crystal	symmetry	functional	remark	result
Fe2 Ta2 Y1	I4/mmm	DFT (r2SCAN)	-	number of electrons in occupied 4d states per Y atom 2.1; band center ε_4d − E_F of occupied Y states -2.06 eV; number of electrons in occupied 5d states per Ta atom 4.1; band center ε_5d − E_F of occupied Ta states -2.06 eV; number of electrons in occupied 3d states per Fe atom 6.9; band center ε_3d − E_F of occupied Fe states -1.90 eV
B2 Ni1 W1	Pnma	DFT (r2SCAN)	metallic, and in good metals electrons carry most of the heat	electronic thermal conductivity from the Wiedemann–Franz law at 300 K 29 W m-1 K-1; Pugh ratio (K/G) 1.93; longitudinal wave velocity 6.76 km s⁻¹; shear sound velocity 3.74 km s⁻¹; Debye sound velocity v_D 4.17 km s⁻¹; Debye temperature (Θ_D) 595 K; minimum lattice contribution to the thermal conductivity 1.8 W m-1 K-1
Ga1 Mn1 Zn2	P4/mmm	DFT (r2SCAN)	-	real dielectric function ε_1(633 nm) -6.0; imaginary dielectric function ε_2(633 nm) 18
Ag2 Au8 Y1	C2/m	DFT (r2SCAN)	-	Au–Au nearest-neighbor distance 2.88 Å; nearest-neighbour bond length d(Ag–Au) 2.89 Å; nearest-neighbour bond length d(Y–Au) 2.98 Å
As1 Rh1 Ti1	P-62m	DFT (r2SCAN)	-	formation energy -0.9 eV per atom
Ca2In5Bi	Pbam	DFT (r2SCAN)	-	D(E_F) 0.43 per eV per atom
K7 P4 Zr1	Pmn21	r2SCAN+rVV10	-	nearest-neighbour bond length d(Zr–P) 2.52 Å; nearest-neighbour bond length d(K–P) 3.12 Å; K–K nearest-neighbor distance 3.21 Å
C3H6NNaO4	P21/c	r2SCAN+rVV10	-	effective electron mass in the b direction 5.0 mₑ; electron effective mass along a direction 28° from the reciprocal axis c* 10 mₑ; electron effective mass along a direction 28° from [100] 15 mₑ
Br6 Ho1 In1 Sr1	P-31c	r2SCAN+rVV10	-	valence-band separation E_v1 − E_v2 0.44 eV
Mg4Pd3Cu	R-3m	DFT (r2SCAN)	-	stiffness coefficient c11 162 GPa; stiffness coefficient c12 71.4 GPa; stiffness coefficient c13 54.9 GPa; stiffness coefficient c33 178 GPa; stiffness coefficient c44 27.8 GPa; stiffness coefficient c14 -23.8 GPa
Y2Cu4InGa3	P-4m2	DFT (r2SCAN)	-	450 nm reflectance 44 %; 550 nm reflectance 45 %; 633 nm reflectance 63 %; 650 nm reflectance 67 %
Mg4 Pd7 Si6	Im-3m	DFT (r2SCAN)	-	Mg-site V_zz 2.45 ×10²¹ V/m²; asymmetry parameter η of the Mg EFG tensor 0.00; unsigned quadrupole coupling constant (QCC) of Mg 11.8 MHz; Mg NQR frequency ν_NQR (highest line) 3.54 MHz; Si-site V_zz -0.15 ×10²¹ V/m²; asymmetry parameter η of the Si EFG tensor 0.00